[r2SCAN meta-GGA] tetragonal (P42/nmc) HfO2 with Si on 6.25% of the cation sites, clamped to the polar phase's (111) plane at -1% biaxial strain, in its own lowest orientation, one quasi-random Hf30Si2O64 cell (remark: not checked against measurements; the tetragonal cell is distorted, and is tetragonal only on average): direction-averaged optical permittivity = 4.59
[r2SCAN meta-GGA] Gd-substituted m-phase HfO₂ (P21/c) with a Gd cation fraction of 6.25% and a compensating O-vacancy fraction of 1.56%, fully relaxed, single Hf₃₀Gd₂O₆₃ SQS (remark: not checked against measurements): direction-averaged optical permittivity = 4.48
[r2SCAN+rVV10] Pca2₁ Hf₀.₅Zr₀.₅O₂ with 3.12% Ce on the cation sites, fully relaxed, single Zr₁₆Hf₁₅CeO₆₄ SQS (remark: not checked against measurements): direction-averaged optical permittivity = 4.97
[r2SCAN meta-GGA] t-Hf₀.₅Zr₀.₅O₂:Be (P42/nmc) with 3.12% Be on the cation sublattice and 1.56% charge-compensating V_O on the O sublattice, fully relaxed, single Zr₁₆Hf₁₅BeO₆₃ SQS (remark: not checked against measurements; the tetragonal cell is distorted, and is tetragonal only on average; the cell is held, and may deform if free): direction-averaged optical permittivity = 4.81
[DFT-LDA] polar orthorhombic (Pca21) Hf0.5Zr0.5O2 with La on 12.5% of the cation sites, Ce on 6.25% of the cation sites and compensating vacancies on 3.12% of the O sites, stress-free, one quasi-random Hf13Zr13La4Ce2O62 cell (remark: not checked against measurements; the polar phase is strongly distorted): direction-averaged optical permittivity = 5.42
[DFT-LDA] HfO₂ in the polar orthorhombic Pca2_1 structure with Zr replacing 50% of the cations, the dopants filling adjacent (001) cation planes of the polar phase in turn, fully relaxed Hf₁₆Zr₁₆O₆₄ supercell (remark: not checked against measurements): direction-averaged optical permittivity = 5.33
[r2SCAN+rVV10] polar orthorhombic (Pca21) ZrO2 with Al on 12.5% of the cation sites, Ge on 6.25% of the cation sites and compensating vacancies on 3.12% of the O sites, stress-free, one quasi-random Zr26Al4Ge2O62 cell (remark: not checked against measurements; the polar phase is strongly distorted): direction-averaged optical permittivity = 4.71
[r2SCAN+rVV10] monoclinic (P21/c) ZrO2 with N on 3.12% of the anion sites and H on 3.12% of the anion sites, fully relaxed Zr₃₂O₆₀N₂H₂ supercell (remark: not checked against measurements): direction-averaged optical permittivity = 5.00
[r2SCAN meta-GGA] Dy-substituted m-phase HfO₂ (P21/c) with a Dy cation fraction of 6.25% and a compensating O-vacancy fraction of 1.56%, fully relaxed, single Hf₃₀Dy₂O₆₃ SQS (remark: not checked against measurements): direction-averaged optical permittivity = 4.48
[r2SCAN meta-GGA] t-ZrO₂:La (P42/nmc) with 6.25% La on the cation sublattice and 1.56% charge-compensating V_O on the O sublattice, epitaxial constraint: polar phase (111), biaxial strain -1%, orientation of lowest energy for this phase, 1 SQS, Zr₃₀La₂O₆₃ (remark: not checked against measurements; the tetragonal cell is distorted, and is tetragonal only on average): direction-averaged optical permittivity = 5.00
[r2SCAN meta-GGA] tetragonal (P42/nmc) ZrO₂ with Ce on 6.25% of the cation sites, the dopants occupying adjacent cation planes in turn, normal to the c axis of the polar phase, fully relaxed Zr₃₀Ce₂O₆₄ supercell (remark: not checked against measurements): direction-averaged optical permittivity = 5.20
[r2SCAN+rVV10] HfO₂ in the tetragonal P42/nmc phase with 12.5% lanthanum and 12.5% tantalum substitution on the cation sublattice, fully relaxed, single Hf₂₄La₄Ta₄O₆₄ SQS (remark: not checked against measurements; the tetragonal cell is distorted, and is tetragonal only on average): direction-averaged optical permittivity = 4.79
[DFT-LDA] t-HfO₂:Ba (P42/nmc) with 3.12% Ba on the cation sublattice and 1.56% charge-compensating V_O on the O sublattice, epitaxial constraint: polar phase (111), biaxial strain +1%, orientation of lowest energy for this phase, 1 SQS, Hf₃₁BaO₆₃ (remark: not checked against measurements; the tetragonal cell is distorted, and is tetragonal only on average): direction-averaged optical permittivity = 5.17
[r2SCAN+rVV10] t-ZrO₂:Ca (P42/nmc) with 3.12% Ca on the cation sublattice and 1.56% charge-compensating V_O on the O sublattice, epitaxial constraint: polar phase (001), biaxial strain 0%, orientation of lowest energy for this phase, 1 SQS, Zr₃₁CaO₆₃ (remark: not checked against measurements): direction-averaged optical permittivity = 5.01
[DFT-LDA] polar orthorhombic (Pca21) HfO2 with Dy on 12.5% of the cation sites and compensating vacancies on 3.12% of the O sites, stress-free, one quasi-random Hf28Dy4O62 cell (remark: not checked against measurements): direction-averaged optical permittivity = 5.02
[DFT (PBEsol)] HfO₂ in the monoclinic P21/c phase, Al substituting on 6.25% of cation sites and F on 3.12% of anion sites, fully relaxed, single Hf₃₀Al₂O₆₂F₂ SQS (remark: not checked against measurements): direction-averaged optical permittivity = 4.80